compound & symmetry & system & functional & remark & E$_{vac}$ − E$_{F}$ [eV] \\
\hline
Fe$_{3}$AlGe & - & (10-11)-oriented film, about 8 Å thick (on the ordered crystal's own axes) & HSE06 hybrid DFT & doubtful & 4.33 \\
Zr2Al3 & - & (110) film, about 9 Å thick ({210} on the underlying cubic axes), with Sn for the outermost Al & r2SCAN meta-GGA & - & 3.70 \\
(110)-oriented tetragonal Mg$_{5}$Zn surface & No. 123 & 6.7 Å film & r2SCAN meta-GGA & - & 3.65 \\
YAu2Al2 & I4/mmm & (100) surface, 4.1 Å film & DFT-LDA & - & 4.55 \\
(100)-oriented tetragonal AlB$_{2}$As$_{3}$ surface & No. 119 & 7.1 Å film & DFT (PBEsol) & doubtful & 4.77 \\
(10-10)-oriented HP-LaPdSn surface & - & 19.7 Å film & WC & - & 2.77 \\
(110)-oriented cubic VMnFeAl surface & No. 216 & 8.0 Å film & vdW-DF2 & doubtful & 4.54 \\
(010)-oriented monoclinic ScInAlN$_{3}$ surface & No. 15 & 14.0 Å film & TPSS & - & 4.68 \\
CaLaSi$_{2}$ & - & (001)-oriented film, about 13 Å thick (on the ordered crystal's own axes), with Sn for the outermost Si & WC & - & 3.96 \\
Nb2Co3Cu & Ama2 & (110) surface, 8.5 Å film & DFT (PBEsol) & - & 4.20 \\
(11-20)-oriented hexagonal Ta$_{2}$MoN$_{3}$ surface & No. 187 & 8.7 Å film & SCAN+rVV10 & - & 4.66 \\
(110)-oriented orthorhombic Au$_{4}$CuGa$_{2}$ surface & No. 55 & 10.9 Å film & HSE06 hybrid DFT & - & 4.78 \\
(010)-oriented orthorhombic Sc$_{2}$Ga$_{3}$AlN$_{6}$ surface & No. 65 & 6.4 Å film & DFT (PBEsol) & - & 3.75 \\
(100)-oriented orthorhombic Zr$_{5}$FePt$_{2}$ surface & No. 55 & 10.7 Å film & rMS-RPBEl & - & 2.89 \\
(001)-oriented monoclinic Ta$_{5}$Mo$_{2}$ surface & No. 12 & 7.2 Å film & DFT (PBEsol) & - & 3.80 \\
(100)-oriented tetragonal Au$_{2}$Cu$_{2}$SnBi surface & No. 107 & 8.4 Å film & AM05 & - & 4.25 \\
(101)-oriented tetragonal TiMo$_{2}$Ga$_{2}$ surface & No. 127 & 9.1 Å film & DFT-LDA & doubtful: the cells may differ in a second way, such as a distortion that only some of them made, so their differences needn't come from the stated change & 4.21 \\
(100)-oriented tetragonal CaNi$_{4}$Sb$_{2}$ surface & No. 136 & 7.5 Å film & r2SCAN meta-GGA & - & 4.26 \\
(110)-oriented tetragonal Hf$_{3}$RuPd$_{2}$ surface & No. 123 & 4.5 Å film & DFT-LDA & - & 3.65 \\
(110)-oriented tetragonal GaSn$_{2}$Sb surface & No. 122 & 11.2 Å film & HSE06 hybrid DFT & - & 4.21 \\
(100)-oriented tetragonal HfTaNb surface & No. 107 & 6.7 Å film & HSE06 hybrid DFT & - & 3.36 \\
(110)-oriented tetragonal Ta$_{5}$Mo$_{4}$Co surface & No. 123 & 9.0 Å film & vdW-DF3-opt1 & - & 4.82 \\
(110)-oriented tetragonal Ag$_{3}$Cu$_{2}$ surface & No. 139 & 5.9 Å film & r2SCAN+D4 & - & 4.36 \\
V3Cr & P4/mmm & (110) surface, 6.2 Å film & r2SCAN meta-GGA & - & 4.90 \\